Calculated properties

compound; space group; case; functional; remark; result
NbCo2Fe; P4/mmm; -; DFT (PBEsol); not the ground state; bulk modulus K 214 GPa
Eu4GeSTe4; I4mm; -; HSE06 hybrid DFT; -; total magnetic moment per atom 2.80 μB/atom
Ti3Fe4Ga; P4/mmm; (001) plane strained biaxially by +4.5%, remaining dimensions unchanged; r2SCAN meta-GGA; -; computed energy gap 0.00 eV
NbGeSi2O8; Pm; -; r2SCAN meta-GGA; -; Nb-site bond length averaged over the 6 nearest neighbours 2.030 Å
TaWMo4CuIr; Pmm2; -; MACE-MPA-0 (machine-learned potential); -; volume per atom 15.5 Å³ per atom
Fe2CoPd3Ni2; R3m; at 1.5 gigapascals; MACE-MPA-0 (machine-learned potential); -; volume per atom 13.1 Å³ per atom
CsLiHgTe2; I-4m2; -; r2SCAN meta-GGA; -; lowest Γ-point phonon frequency excluding acoustic modes (imaginary reported as negative) 40.65 cm⁻¹
ScZr2NbC4; Cmmm; -; PBEsol+DMFT; -; "largest long-lived d-shell local moment in the paramagnetic state 0.048 μB; max. d-shell μ_inst 1.628 μB; ratio of the quasiparticle effective mass to the band mass 1.009"